| formula | method | shortest distance to an Zn atom at the bottom of the step [angstrom] | q_Bader at the step foot [e] | absolute Hirshfeld spin moment at the foot of the step [μ_B] |
|---|---|---|---|---|
| single Au atom adsorbed at an A-type, square-microfaceted step of Zn(0001) | r²SCAN+rVV10 | 2.53 | -0.61 | 0.00 |